| Crystal | Symmetry | Functional | Result |
|---|---|---|---|
| monoclinic Hf<sub>4</sub>Zn<sub>2</sub>In<sub>5</sub> | P2/m, monoclinic | HISS | calculated band-gap energy 0.0 eV |
| trigonal GaAlNSb | P3m1, trigonal | DFT-r2SCAN | heat of formation 0.0 eV/atom |